## WMoS4 (Pmma)
DFT (PBE) results
remark: doubtful: it includes the strain energy of another functional's geometry
ΔH<sub>f</sub>: -0.84 eV/atom

## TiTa<sub>3</sub>NbC<sub>5</sub> (No. 160)
PW91 results
remark: doubtful: it includes the strain energy of another functional's geometry
ΔH<sub>f</sub>: -0.77 eV/atom